At the DFT-PBEsol level, Ga_Ge in rhombohedral Cu5Ge (R32) (1 in 4) shows a density of states within about 0.4 eV of the Fermi level of 0.283 states/eV per atom.
At the DFT-PBEsol level, the (110) surface of AgAlO2 (I-42d) (7.0 Å film) shows an electron affinity of 4.71 eV.
According to rVV10, Sb_In^{0} (site 1 of 2) in triclinic In2BiSb3Te9 (P1) (30-atom cell) has a density of states within about 0.4 eV of the Fermi level of 0.291 states/eV per atom.
According to PET-OMat-S (machine-learned potential), the (10-10) surface of hexagonal Ni2Ti (P6_3/mmc) (4.1 Å film) has a surface energy of 2.14 J/m2.
At the DFT-PBEsol level, the (11-20) surface of Cd4ZnSe2Te3 (R3m) (4.4 Å film) shows an ionization energy of 5.53 eV.
At the SevenNet-0 (machine-learned potential) level, Cr_Cu in Cu3Au-type Cu3Pt (1 in 24) shows a substitution energy of -0.09 eV.
At the SevenNet-0 (machine-learned potential) level, Mn2Ga2Si (P-3m1) shows a shear modulus (Hill average) of 25.46 GPa, a Young's modulus (Hill average) of 69.91 GPa, an elastic constant C11 of 120.1 GPa, an elastic constant C12 of 79.53 GPa, an elastic constant C13 of 65.64 GPa and an elastic constant C33 of 167.8 GPa.
According to DFT-r2SCAN, the (100) surface of tetragonal Sn2YMg (I4/mmm) (6.8 Å film) has a work function of 3.55 eV.
At the r2SCAN+D3(BJ) level, Ag_Te (6-fold site) in rhombohedral Te4O9 (R-3) (1 in 8) shows a lattice constant a of 9.364 Å, a lattice constant c of 14.23 Å, a mean distance from the doped site to its 6 nearest neighbours of 2.033 Å and a change in volume per atom of -0.725 %.
According to PET-MAD-S 1.6+D3(BJ) (machine-learned potential), monoclinic GaIn7Te4Se4 (Pm) has a bulk modulus of 27 GPa.
At the DFT-HSE06 level, the (10-10) surface of hexagonal Sc8Te (P-62m) (21.7 Å film) shows a density of states within about 0.2 eV of the Fermi level of 0.749 states/eV per atom.
According to PET-OMat-S (machine-learned potential), monoclinic Al4La3Ge2 (C2/m) has a shear modulus (Hill average) of 49.69 GPa, a Young's modulus (Hill average) of 119.5 GPa, a Poisson's ratio (Hill average) of 0.202, a longitudinal speed of sound in a polycrystal of 5.112 km/s, a transverse speed of sound in a polycrystal of 3.124 km/s and an elastic Debye temperature of 354.7 K.